Computed values

PBE predicts that Al2Ge2La (P-3m1, no. 164) (remark: doubtful: it includes the strain energy of another functional's geometry) has an enthalpy of formation of -0.5 eV per atom.